We ran HSE06-D3(BJ)//r2SCAN+rVV10 on the reaction [C4H7O2]* + Mo(CO)6 → [C4H7O2]Mo(CO)5* + CO at a full inhibitor layer of butanoic acid (bound by nPrCOOH + OH* → C4H7O2* + H2O; 3.4 per nm²) on amorphous SiO₂ film surface with an areal OH density of 4.1/nm² (surface cell area 1.45 nm²) (remark: not checked against measurements; an unconfirmed saddle; one patch of a glass that a learned potential made; the slab has a lower form) and found that its transition-state energy (relative to the separated reactants) is 0.46 eV and its activation barrier (from the adsorbed state) is 1.04 eV.

We ran optB88-vdW//r2SCAN+rVV10 on the reaction Ta(NtBu)(NMe2)3 → Ta(NtBu)(NMe2)2* + NMe2* (Ta(NtBu)(NMe2)3 = (tert-butylimido)tris(dimethylamido)tantalum) at a full inhibitor layer of butanethiol (bound by BuSH → C4H9* + S* + ½ H2; 2.7 per nm²) on bare W(110) surface (surface cell area 1.48 nm²) (remark: not checked against measurements; the inhibitors move aside, over an unknown barrier) and found that its transition-state energy (relative to the separated reactants) is -0.12 eV, its activation barrier (from the adsorbed state) is 1.04 eV, its shift of the transition-state energy by the inhibitor (inhibited less uninhibited surface, each at its best site) is 3.59 eV and its reaction energy (from the separated reactants to the adsorbed products) is -0.90 eV.

We ran optB88-vdW//r2SCAN+rVV10 on the reaction O-[C4H12NSi]* + HfCp(NMe2)3 → O-Hf(C5H5)(NMe2)2* + [C4H12NSi]NMe2 (HfCp(NMe2)3 = (cyclopentadienyl)tris(dimethylamido)hafnium) at a full inhibitor layer of bis(dimethylamino)dimethylsilane (bound by SiMe2(NMe2)2 + H* → SiC4H12N* + C2H7N; 1.7 per nm²), less one molecule per cell, on amorphous HfO₂ film surface with an areal OH density of 6.7/nm² (surface cell area 1.19 nm²) (remark: not checked against measurements; from a constrained structure, not a true saddle; one patch of a glass that a learned potential made) and found that its transition-state energy (relative to the separated reactants) is 0.44 eV and its activation barrier (from the adsorbed state) is 2.16 eV.

We ran r2SCAN+rVV10 on the reaction MoOCl4 → MoOCl3* + Cl* at a full inhibitor layer of butanal (bound by butanal → C4H7O* + ½ H2; 5.6 per nm²), less one molecule per cell, on TiN (100), bare (surface cell area 1.78 nm²) (remark: not checked against measurements; from a constrained structure, not a true saddle) and found that its transition-state energy (relative to the separated reactants) is -2.98 eV and its shift of the transition-state energy by the inhibitor (inhibited less uninhibited surface, each at its best site) is 2.47 eV.

When the reaction [C6H15O3Si]* + Ru(dmbd)(CO)3 → [C6H15O3Si]Ru(dmbd)(CO)2* + CO (Ru(dmbd)(CO)3 = tricarbonyl(2,3-dimethylbutadiene)ruthenium) at a full inhibitor layer of trimethoxy(propyl)silane (bound by Si(nPr)(OMe)3 → SiC6H15O3* + ½ H2; 1.9 per nm²) on bare Ru(0001) (1.57 nm² cell) is calculated with rev-vdW-DF2//r2SCAN+rVV10 (remark: not checked against measurements), the transition-state energy (relative to the separated reactants) is 1.29 eV, the activation barrier (from the adsorbed state) is 1.71 eV, the reaction energy (from the separated reactants to the adsorbed products) is 1.14 eV and the reaction energy (from the separated reactants to the separated products) is 1.31 eV.

We ran HSE06-D3(BJ)//r2SCAN+rVV10 on the reaction N-H* + HfCl4 → N-HfCl3* + HCl at a full inhibitor layer of trichloro(propyl)silane (bound by Si(nPr)Cl3 + H* → SiC3H7Cl2* + HCl; 2.6 per nm²) on a-Si₃N₄ with 4.3 NH₂/nm² and 4.3 NH/nm² (surface cell area 1.16 nm²) (remark: not checked against measurements; an unconfirmed saddle; its edge-sharing tetrahedra may be unusually reactive; one patch of a glass that a learned potential made; the slab has a lower form) and found that its transition-state energy (relative to the separated reactants) is 1.20 eV, its activation barrier (from the adsorbed state) is 1.96 eV and its shift of the transition-state energy by the inhibitor (inhibited less uninhibited surface, each at its best site) is 2.70 eV.

We ran optB88-vdW//r2SCAN+rVV10 on the reaction Mo(CO)6 → Mo(CO)5* + CO at a full inhibitor layer of 1,2,4-triazole (bound by triazole + OH* → C2H2N3* + H2O; 2.7 per nm²), less one molecule per cell, on amorphous Al₂O₃ film surface with an areal OH density of 7.2/nm² (surface cell area 1.11 nm²) (remark: not checked against measurements; one patch of a glass that a learned potential made; the slab has a lower form) and found that its transition-state energy (relative to the separated reactants) is 0.44 eV, its activation barrier (from the adsorbed state) is 1.20 eV, its reaction energy (from the separated reactants to the adsorbed products) is -0.12 eV and its reaction energy (from the separated reactants to the separated products) is 0.23 eV.